Simulation summary

[r2SCAN meta-GGA] Ge₂As₂Te₅ (P-3m1, no. 164), Cr_Ge, on 1 of 8 sublattice sites: net spin moment of the cell = 4 μB, largest spin moment on one atom = 3.709 μB
[HSE12] CoAsO₄ (Imma, no. 74), (110) surface plane, film thickness 10.0 Å: calculated smallest direct gap = 4.337 eV
[r²SCAN+D3(BJ)+SOC] Ca₃La₄ (I4/mmm, no. 139), (101) surface plane, film thickness 11.1 Å (remark: doubtful: it includes the strain energy of another functional's geometry): surface energy = 0.81 J/m2
[TM] AuAg₂In (I4/mmm, no. 139), (100) surface plane, film thickness 6.1 Å (remark: doubtful: it includes the strain energy of another functional's geometry): surface energy = 1.24 J/m2
[DFT (PBEsol)] V₃WMn₄ (Pmmm, no. 47): density of states within about 0.4 eV of the Fermi level = 0.777 states/eV per atom
[r2SCAN meta-GGA] Sb₂GeO₅ (Cmc2₁, no. 36): energy of formation = -1.56 eV/atom
[GAM] Au₂Bi₃ (P6₃/mmc, no. 194), Hᵢ⁰, gold-rich, 30 atoms/cell (remark: doubtful: it includes the strain energy of another functional's geometry): defect formation energy = 1.35 eV
[mBEEF] SiSbSe3, sheet: ionization energy = 5.84 eV
[MS-B86bl] TiNb₂Mo₃ (Cmm2, no. 35): density of states within about 0.2 eV of the Fermi level = 0.993 states/eV per atom
[r2SCAN meta-GGA] Cu2Sb-type MnAlGe, Al_Ge⁰, simulation box of 24 atoms: density of states within about 0.4 eV of the Fermi level = 0.345 states/eV per atom, spin polarisation near the Fermi level = 20.99 %, net spin moment of the cell = 17.98 μB, largest spin moment on one atom = 2.505 μB
[r²SCAN+rVV10] CrPt₉Ga₂ (P4/mmm, no. 123), Cd_Ga, on 1 of 8 sublattice sites: density of states within about 0.4 eV of the Fermi level = 0.763 states/eV per atom, spin polarisation near the Fermi level = 27.96 %, net spin moment of the cell = 10.96 μB, largest spin moment on one atom = 3.119 μB
[DFT-LDA] Mn₃Cr₅Fe₃Si₅ (R3m, no. 160) (remark: doubtful): net moment = 0.10 μB/atom
[DFT (PBEsol)] ordered InAs₀.₅Sb₀.₅ (P4/nmm, no. 129), (101) surface plane, film thickness 8.5 Å: density of states within about 0.2 eV of the Fermi level = 0.420 states/eV per atom
[DFT (PBEsol)] ordered Hf₀.₇₅Ti₀.₂₅S₁.₂₅Se₀.₇₅, freestanding sheet: electron affinity = 5.36 eV
[DFT (PBEsol)] Rb4K2AsP (C2/m): density of states within about 0.4 eV of the Fermi level = 0.754 states/eV per atom, energy of mixing from Rb2KAs and Rb2KP in the P63/mmc structure = 0.724 meV/atom
[r2SCAN meta-GGA] Au13Ag3 (Amm2): density of states within about 0.4 eV of the Fermi level = 0.266 states/eV per atom